compound & symmetry & case & functional & result \\
\hline
zinc monoxide & - & defect pair of a vacant Zn site and a Ga substitutional on Zn, charge 0, spin 1/2, about C1 symmetry, nucleus: Zn with 4 O at 1.93 to 2.00 Å, 2.0 Å from the atom with the most spin & r2SCAN on HSE06 geometries & quadrupole coupling eQVzz/h of ⁶⁷Zn 13.5 MHz; net spin on the atom (in its Voronoi cell) 0.010 electrons \\
InGaZnO4 & P2/m & Hf on In's site next to a vacancy of Ga, Ga and Zn ordered in rows, charge -1, spin 1/2, on the In site with 6 O at a mean 2.19 Å, about C1 symmetry, nucleus: Zn with 4 O at 1.95 to 2.00 Å, 1.96 Å from the atom with the most spin, the lower in isotropic coupling's size of 2 such & DFT-HSE06 & quadrupole coupling eQVzz/h of ⁶⁷Zn 11.3 MHz; field-gradient asymmetry η 0.87; net spin on the atom (in its Voronoi cell) 0.007 electrons; net s spin on the atom (in its PAW sphere) -0.004 electrons; net p spin on the atom (in its PAW sphere) -0.006 electrons; net d spin on the atom (in its PAW sphere) 0.016 electrons \\